Compound; Symmetry; Method; Remark; net spin moment [Bohr magnetons per atom]
CaNi(CN)2; R3m, #160; r²SCAN+rVV10; -; 0.00
ZrTaTc2; Fm-3m, #225; DFT (r2SCAN); -; 0.00
Rb2RuSF4; P4/mmm, #123; HSE06+D3; -; 0.25
Ca3Ga2P4; C2/c, #15; DFT (r2SCAN); -; 0.00
TaCl; P63/m, #176; r²SCAN+rVV10; -; 0.00
Rb4RaAs2; I212121, #24; r²SCAN+rVV10; -; 0.00
Pd6Sn2Sb; P-62m; DFT (r2SCAN); -; 0.00
Rb2KAlAs2; Ibam, #72; r²SCAN+rVV10; -; 0.00
CoRhTe2I2; Cm; r²SCAN+rVV10; -; 0.00
A-type Pr2O3; P-3m1, #164; DFT (r2SCAN); 4f moments left out; 0.00
(PCl3)(BrCl); Cm; r²SCAN+D4; -; 0.00
RbFeS2; C2/c, #15; DFT (r2SCAN); -; 0.00
Hf2AsTe2; R-3m; r²SCAN+rVV10; -; 0.00
Hf2Os3Sb2; R3m, #160; DFT (PBE); -; 0.00
CsCuHg2Se3; P42/mmc, #131; hybrid DFT (HSE06); -; 0.00
FeCl3; R-3c; r²SCAN+rVV10; -; 0.00